Computed values

r2SCAN run on NaNpO₆Sb (No. 149) (remark: the magnetic order is undecided) finished: largest atomic moment = 1.05 μB, magnetisation = 0.09 T, lead of parallel spins over the best other order = 0.0 meV per magnetic atom
G0W0 with spin-orbit coupling run on CaTe₂Tl₂ (No. 166) finished: calculated band gap = 1.24 eV
r2SCAN run on Cu3As (I-43d) finished: mean linear thermal expansion at 300 K in the full quasi-harmonic approximation by r2SCAN = 20.3 10⁻⁶/K, share of the positive part of the expansion at 300 K that modes with a negative Grüneisen parameter cancel, by r2SCAN = 0.00 %
strained cells' levels (r²SCAN, without spin-orbit coupling) run on BaCu₂O₂ (No. 141), temperature: 900, bands: hse06, carriers: electrons, doping: 19 finished: electrons' deformation potential = 2.0 eV
r²SCAN+U run on BaMn₂O₆Sr (No. 225) finished: bulk modulus = 179 GPa
r2SCAN run on CrSi2-type Al₂W, (112̄1) slab (remark: perhaps lowered by a distortion) finished: surface energy = 1.65 J/m²
r²SCAN+U run on K2FeO3 (Pbcn) finished: formation energy = -1.61 eV per atom
AMSET without the carriers' screening of phonons (r²SCAN's bands fitted to HSE06's, with spin-orbit coupling) run on AlAuTi (No. 216), temperature: 300, bands: hse06, carriers: electrons, doping: 19 finished: mobility of electrons at 300 K by AMSET = 251 cm²/(V s), mobility of electrons at 300 K by AMSET along the second-best axis = 251 cm²/(V s), share of polar phonons in the pure crystal's scattering of electrons at 300 K = 96 %, rate at which polar phonons scatter electrons in the pure crystal at 300 K = 9.3 per ps, mobility with 10¹⁹ electrons per cm³ at 300 K by AMSET = 135 cm²/(V s), conductivity with 10¹⁹ electrons per cm³ at 300 K by AMSET = 216 S/cm
r²SCAN, for the best-conducting or the mean polarisation run on Al₂CTa₃ (No. 213) (remark: above a zero of ε1 at 0.14 eV that is too damped to count) finished: energy of the lowest plasmon for the best-conducting or the mean polarisation = 19.81 eV
r2SCAN run on Cu₆Ge₂Zn (No. 189), (101̄0) slab finished: work function = 4.58 eV
r2SCAN run on AlCaLiMgS₄ (No. 7) finished: hydrostatic piezoelectric coefficient = 15.0 pC/N, largest piezoelectric shear coefficient = 63.9 pC/N, largest coupling of a shear thickness vibration = 36.5 %
HSE06's gap, shifted by Allen-Heine-Cardona theory (PBEsol) and a learned potential's expansion (of a structure that only it relaxed) run on SrO (P63/mmc) finished: calculated band gap at 300 K = 4.41 eV; vs lab value: SrO (Fm-3m): band gap = 5.8 eV